First-principles data

- orthorhombic BrCl (space group Cmcm, no. 63), -0.5% biaxial strain in the (100) plane: HSE06+D3 a-axis length 6.986 angstrom, b lattice parameter 4.899 angstrom, lattice constant c 7.605 angstrom, ρ_calc 2.944 g/cm^3, mean nearest-neighbor separation 2.371 angstrom, shortest bond length from Cl to its first coordination sphere 2.371 angstrom